DFT results

Crystal  Symmetry  System  Functional  Remark  Result
Mg2Pd2In  P4/mbm, #127  -  r2SCAN meta-GGA  -  B0 86 GPa
antimony(III) telluride  Pmma, #51  -  r2SCAN+D4  -  ⟨γ⟩_Wulff 0.24 J/m^2; fractional area of the dominant set of symmetry-equivalent faces on the Wulff polyhedron 34 %; flatness of the Wulff polyhedron 1.68; crystal elongation from the Wulff construction 1.58; equilibrium morphology sphericity 0.84; 5 nm particle formation energy -0.024 eV/atom
CsSc3S4 (0001)  R-3m, #166  -  r2SCAN+rVV10  -  E_surf 0.48 J/m^2
CaY2Th4Se12  P-31m, #162  -  r2SCAN+rVV10  -  rigidity modulus 16 GPa; Young's modulus E 40 GPa
GaS2  P-1, #2  -  r2SCAN+rVV10, without spin-orbit coupling, averaged at 300 K, over all directions  -  ⟨mh*⟩ 2.85 m0
Li5NbO5  C2/m, #12  -  r2SCAN meta-GGA  -  theoretical density 3.24 g/cm³; energy above the lowest-energy combination of other phases 10 meV/atom; cohesive energy 5.03 eV/atom
Na2CeHgF8  P4/nmm  -  r2SCAN meta-GGA  -  enthalpy of formation -3.09 eV/atom
CdZnIn4Se4S4 (310)  F-43m, #216  -  r2SCAN meta-GGA  -  E_surf 0.51 J/m^2
ScNiAl  Cmcm, #63  -  r2SCAN, from the Fermi surface  -  average plasma frequency ωp 3.83 eV
rhombohedral perovskite BiAlO3  -  -  HSE06 hybrid DFT  with spin-orbit coupling  energy above the lowest-energy combination of other phases 80 meV/atom
Li2PbTeO6  R3, #146  -  HSE06 hybrid DFT  -  calculated min. direct gap 3.39 eV
Al16Hf7PO39N  P1, #1  -  r2SCAN0  -  calculated band gap Eg 6.73 eV
Y5Rh4  Pnma  (001) surface  r2SCAN meta-GGA  -  E_surf 1.26 J/m^2
In6W4Se17  P312  -  r2SCAN meta-GGA  -  theoretical density 6.72 g/cm³; energy above the lowest-energy combination of other phases 32 meV/atom; cohesive energy 3.93 eV/atom; N(EF) 0.09 per eV per atom
BiCuF8 (001)  P21/c, #14  -  r2SCAN+rVV10  -  electron affinity χ from a semilocal functional 9.16 eV; IE (semilocal DFT) 11.01 eV
LuNi  Pm-3m  (111) surface, no spin  r2SCAN meta-GGA  -  E_surf 1.55 J/m^2
ZnSb2F8  C2/m, #12  -  rev-vdW-DF2  -  average volume per atom 14.7 A^3/atom
magnesium tin nitride  Fd-3m, #227  -  r2SCAN+rVV10  -  magnetic moment 0.00 μB/atom
Co5Pt4 (201)  C2/m, #12  slab: large  r2SCAN meta-GGA  -  r²SCAN adsorption energy of O -0.35 eV
CsAcTe2  P63/mmc  -  HSE06 hybrid DFT  -  calculated min. direct gap 2.90 eV; calculated electronic band gap Eg with SOC included 2.27 eV
LiZr3Al2N  Fd-3m, #227  -  r2SCAN meta-GGA  -  average volume per atom 16.5 A^3/atom
Cu7Sn6  R32  -  r2SCAN meta-GGA  -  magnetic moment 0.00 μB/atom
TiVInC  P63mc, #186  neutral point defect v_{C}  DFT (PBEsol)  -  net magnetic moment of the vacancy supercell relative to the pristine supercell 0.00 μ_B
MnGa14SiAs16 (10-1)  Cm, #8  -  r2SCAN meta-GGA  may be polar  E_surf 0.74 J/m^2